Calculated properties

Calculations on amorphous Ba0.8Be0.2O1 on 4H-SiC with r2SCAN with hybrid band edges (remark: a learned potential made the glass) yield a valence band offset (hole barrier) of 1.27 eV.
Calculations on a Be₃Ru electrode on amorphous Al₂O₃ with r2SCAN with HSE06 band edges (remark: a learned potential made the glass; doubtful) yield a hole barrier height of 4.52 eV.